Computed values

crystal	space group	case	functional	remark	result	experiment
cubic TiTe2 (titanium(IV) telluride)	Fd-3m	-	DFT (PBEsol)	-	lowest optical phonon at the zone centre (negative if imaginary) 74.61 cm⁻¹	-
orthorhombic LaO6Sr2Ta	Pmm2	-	DFT (PBEsol)	-	lowest optical phonon at the zone centre (negative if imaginary) -37.65 cm⁻¹	-
rhombohedral Al4GaP5	R3m	-	PET-OMat-S (machine-learned potential)	-	lowest optical phonon at the zone centre (negative if imaginary) 65.21 cm⁻¹	-
tetragonal InN5Sc4	I4/m	-	DFT (PBEsol)	-	lowest optical phonon at the zone centre (negative if imaginary) 166.0 cm⁻¹; mean electronic relative permittivity 10.04; long-wavelength refractive index (mean over directions) 3.168	-
anatase (titanium(IV) oxide)	-	-3% isotropic strain within the (110) plane	GFN1-xTB (tight binding)	-	lowest optical phonon at the zone centre (negative if imaginary) 33.16 cm⁻¹	-
hexagonal TaB2 (tantalum diboride)	P6/mmm	constrained to the VB2 lattice	DFT (r2SCAN)	-	lowest optical phonon at the zone centre (negative if imaginary) 549.4 cm⁻¹	-
β-lithium alanate	-	-	DFT (PBEsol)	-	lowest optical phonon at the zone centre (negative if imaginary) 142.7 cm⁻¹	-
CaCl2	Fm-3m	+1% biaxial strain in the (001) plane	AM05	-	lowest optical phonon at the zone centre (negative if imaginary) 138.6 cm⁻¹; mean electronic relative permittivity 3.131; long-wavelength refractive index (mean over directions) 1.769; birefringence (extraordinary less ordinary index) -0.002	unstrained CaCl2 (phase not stated): refractive index 1.52 (orthorhombic)
tetragonal Al4Ba	I4/mmm	-	DFT (PBEsol)	-	lowest optical phonon at the zone centre (negative if imaginary) 77.90 cm⁻¹	-
rhombohedral B2GeO6Pb	R-3	-	MACE-MPA-0 (machine-learned potential)	-	lowest optical phonon at the zone centre (negative if imaginary) 78.38 cm⁻¹	-
monoclinic AsBiLi6O8	P2	-	SevenNet-l3i5 (machine-learned potential)	-	lowest optical phonon at the zone centre (negative if imaginary) 101.6 cm⁻¹	-
tetragonal LaLiS8W2	I-4	-	PET-MAD-S 1.6 (machine-learned potential)	-	lowest optical phonon at the zone centre (negative if imaginary) -98.46 cm⁻¹	-
tetragonal CuFPPb	P4/mmm	-	PET-MAD-S 1.6 (machine-learned potential)	-	lowest optical phonon at the zone centre (negative if imaginary) -81.97 cm⁻¹	-
hexagonal CsMgCl3	P63/mmc	-3% biaxial strain in the (0001) plane	PET-OMAD-S (machine-learned potential)	-	lowest optical phonon at the zone centre (negative if imaginary) 33.85 cm⁻¹	-
hexagonal GaLi2Mg	P6_3/mmc	-	DFT (PBEsol)	-	lowest optical phonon at the zone centre (negative if imaginary) 36.23 cm⁻¹	-
tetragonal Al8CoLu2	P4/mmm	-	PET-OMat-S (machine-learned potential)	-	lowest optical phonon at the zone centre (negative if imaginary) 89.57 cm⁻¹	-
B2 FeTi	-	+2.4% isotropic strain within the (001) plane	EAM (force field)	-	lowest optical phonon at the zone centre (negative if imaginary) 246.0 cm⁻¹	-
hexagonal AsBGaN	P-6m2	-	PBE+D3(BJ)	-	lowest optical phonon at the zone centre (negative if imaginary) -55.68 cm⁻¹	-
cubic perovskite lanthanum aluminium oxide	-	+1% isotropic strain within the (001) plane	optB86b-vdW	-	lowest optical phonon at the zone centre (negative if imaginary) 144.6 cm⁻¹	-
AgCu3O2	R-3m	-	DFT (PBEsol)	-	lowest optical phonon at the zone centre (negative if imaginary) 80.85 cm⁻¹	-
hexagonal NbS4Se4TaW2	P-6m2	+1.6% isotropic strain within the (0001) plane	PBE+D3(BJ)	-	lowest optical phonon at the zone centre (negative if imaginary) 14.49 cm⁻¹	-
rhombohedral ZnGeN2 (zinc germanium dinitride)	R3m	strained +2.25% in shear between [11-20] and [1-100]	DFT (PBE)	-	lowest optical phonon at the zone centre (negative if imaginary) 120.4 cm⁻¹	-
SiGe	Pmna	-	DFT-LDA	-	lowest optical phonon at the zone centre (negative if imaginary) 71.61 cm⁻¹	-
rhombohedral As2In5P3	R3m	-	GFN1-xTB (tight binding)	-	lowest optical phonon at the zone centre (negative if imaginary) 23.95 cm⁻¹	-
trigonal elemental selenium	-	-1.6% isotropic strain within the (0001) plane	PET-MAD-S 1.6+D3(BJ) (machine-learned potential)	doubtful: it relaxed to a cell whose proportions differ from the given one's by over 8%	lowest optical phonon at the zone centre (negative if imaginary) 98.87 cm⁻¹	-
graphite (carbon)	P6_3/mmc	+3% isotropic strain within the (0001) plane	rVV10	doubtful	lowest optical phonon at the zone centre (negative if imaginary) 35.20 cm⁻¹	-
hexagonal Ti (titanium)	P6/mmm	+0.8% isotropic strain within the (11-20) plane	MACE-MPA-0 (machine-learned potential)	-	lowest optical phonon at the zone centre (negative if imaginary) 84.11 cm⁻¹	-
orthorhombic Ca3SeSi	Imma	-3% equibiaxial strain in (001), other strain components zero	DFT (PBEsol)	-	lowest optical phonon at the zone centre (negative if imaginary) -68.89 cm⁻¹	-
trigonal LaYS3 (lanthanum yttrium sulfide)	P3m1	[11-20] axis strained uniaxially by +1%	DFT (PBE)	-	lowest optical phonon at the zone centre (negative if imaginary) 77.58 cm⁻¹	-
cubic CoTi	Pm-3m	-3% isotropic strain within the (001) plane	DFT (PBEsol)	not the ground state	lowest optical phonon at the zone centre (negative if imaginary) 231.4 cm⁻¹	-
rhombohedral Mg2O6SiSn	R3	-	DFT (PBEsol)	-	lowest optical phonon at the zone centre (negative if imaginary) 195.4 cm⁻¹	-
orthorhombic GaInNSb	Pmm2	-	rev-vdW-DF2	doubtful: the pseudopotential, basis or grid may have caused an error	lowest optical phonon at the zone centre (negative if imaginary) 35.00 cm⁻¹	-